First-principles data

HSE06 on r2SCAN geometries gives In$_{2}$O$_{3}$ (space group Ia-3) with 6.25% of the In atoms replaced by Tl (1.9×10²¹ cm⁻³) (neutral impurity under periodic boundary conditions, site surrounded by 6 O, site-symmetry group 2, cell held at the undoped r2SCAN lattice, without spin-orbit coupling) (remark: not checked against measurements) a theoretical undoped host band gap of 2.587 eV.
TASK on r2SCAN geometries gives SiGe (F-43m) with Pb on 3.12% of the Si sites (7.3×10²⁰ cm⁻³) (ordered alloy, periodic array of neutral dopants, at the undoped r2SCAN lattice, no spin-orbit coupling) (remark: not checked against measurements) a theoretical undoped host band gap of 1.105 eV and a theoretical doped-supercell band gap (filled to empty bands, sampled k-points) of 1.026 eV.
HSE06 on r2SCAN geometries gives Al-doped β-Ga$_{2}$O$_{3}$ (C2/m, 2.5% of Ga sites substituted, 9.5×10²⁰ cm⁻³) (periodically repeated neutral dopants, site with 6 O neighbors and point symmetry m, r2SCAN lattice constants of the pristine host, no SOC) (remark: not checked against measurements) a theoretical undoped host band gap of 4.151 eV.
HSE06 on r2SCAN geometries predicts that In2O3 (Ia-3) with Sb on 6.25% of the In sites (1.9×10²¹ cm⁻³) (periodic array of neutral dopants, site beside 6 O, at the undoped r2SCAN lattice, no spin-orbit coupling) (remark: not checked against measurements) has a theoretical undoped host band gap of 2.587 eV and a theoretical doped-supercell band gap (filled to empty bands, sampled k-points) of 1.367 eV.
LAK on r2SCAN+rVV10 geometries gives Re-doped 2H-MoSe$_{2}$ (P63/mmc, 12.5% of Mo sites substituted, 2.0×10²¹ cm⁻³) (layered bulk, neutral dopants in a periodic supercell, undoped r2SCAN+rVV10 lattice parameters, without SOC) (remark: not checked against measurements) a theoretical undoped host band gap of 1.062 eV.
TASK on r2SCAN geometries predicts that the monoclinic β polymorph of Ga$_{2}$O$_{3}$ (C2/m) with Ga-site Zr doping (site fraction 4.17%, dopant density 1.6×10²¹/cm³) (periodically repeated neutral dopants, site with 6 O neighbors and point symmetry m, r2SCAN lattice constants of the pristine host, no SOC) (remark: not checked against measurements) has a theoretical undoped host band gap of 4.058 eV.
HSE06 on r2SCAN+rVV10 geometries gives N-doped 2H-WS$_{2}$ (P63/mmc, 6.25% of S sites substituted, 2.3×10²¹ cm⁻³) (layered bulk, neutral dopants in a periodic supercell, undoped r2SCAN+rVV10 lattice parameters, without SOC) (remark: not checked against measurements) a theoretical undoped host band gap of 1.576 eV.
r2SCAN gives 4H-SiC:Te (P63mc, [Te] = 1.0×10²¹ cm⁻³, 2.08% of C sites) (periodic array of neutral dopants, site beside 4 Si (hexagonal), at the undoped r2SCAN lattice, site symmetry m, no spin-orbit coupling) (remark: not checked against measurements) a theoretical undoped host band gap of 2.605 eV.